Simulation summary

| Crystal | Symmetry | System | Theory | Remark | Result | experiment |
|---|---|---|---|---|---|---|
| hexagonal CaCu<sub>2</sub>Zn<sub>3</sub> | P6/mmm | - | PBEsol | - | formation enthalpy -0.21 eV/atom | - |
| SnCSi22 | P1 | - | r2SCAN | - | formation enthalpy 0.07 eV/atom | - |
| trigonal CaI<sub>8</sub>Pb<sub>3</sub> | P-3m1 | - | PET-MAD-S 1.6+D3(BJ) (machine-learned potential) | - | incompressibility 13 GPa | - |
| anti-CdCl2-type Cs<sub>2</sub>O | - | (11-20) surface plane, thickness t = 10.3 Å | PBEsol | - | γ<sub>surf</sub> 0.21 J m-2 | - |
| trigonal ordered Sc<sub>0.5</sub>Al<sub>0.5</sub>N | P3m1 | neutral vacant N site (next to 3 Al and 1 Sc), 36-atom simulation cell, with respect to the elemental phases | MACE-MPA-0 (machine-learned potential) | - | energy of formation 4.44 eV | - |
| orthorhombic ordered Ge<sub>0.5</sub>Si<sub>0.5</sub>O<sub>2</sub> | Pmn2<sub>1</sub> | (010) surface plane, thickness t = 8.7 Å | rev-vdW-DF2 | - | CBM depth below vacuum 5.44 eV | - |
| cubic perovskite KBiO3 | Pm-3m | - | SevenNet-l3i5 (machine-learned potential) | - | mean atomic volume 15.7 A^3/atom | - |
| orthorhombic B<sub>3</sub>In<sub>2</sub>N<sub>5</sub> | Imm2 | - | PET-OMAD-S (machine-learned potential) | - | Debye temperature (elastic) 704.0 K | - |
| rhombohedral AsGaInN | R3m | - | r2SCAN | doubtful | average Fermi velocity 3.565 10⁵ m/s | - |
| trigonal CN<sub>2</sub>Ti<sub>2</sub>Zr | P3m1 | (11-20) surface plane, thickness t = 4.6 Å | r2SCAN | doubtful: it includes the strain energy of another functional's geometry | γ<sub>surf</sub> 3.15 J m-2 | - |
| CuZr2 | I4/mmm | (110) surface, 4.5 Å film | MS2 | - | calculated band-gap energy 0.00 eV | bulk CuZr2 (I4/mmm): band gap 0 eV (a metal, no gap) |
| cubic AlSb | F-43m | neutral H in an interstitial position, periodic cell with 32 atoms | PBE | - | total spin moment m<sub>s</sub> of the cell 0.931 Bohr magnetons; highest spin magnetic moment among all atomic sites 0.171 Bohr magnetons | - |
| zinc-blende CHf | F-43m | - | PBE | - | cell length a 5.040 Å | - |
| tetragonal AgPt<sub>2</sub>Zn | P4/mmm | Au at the Ag position, 1-in-8 replacement | PBEsol | doubtful: it includes the strain energy of another functional's geometry | energy of substitution 0.02 eV | - |
| trigonal SSeZr | P3m1 | neutral S on the Se site (site 2 of 3), periodic cell with 36 atoms | r2SCAN+D3(BJ) | - | mean radial displacement of the defect's first coordination shell (positive outward) -0.025 Å; maximum host-atom displacement 0.027 Å | - |
| γ-Ni | - | (110) surface plane, thickness t = 14.7 Å | LDA | doubtful | magnetic moment per atom 0.63 μ_B/atom | - |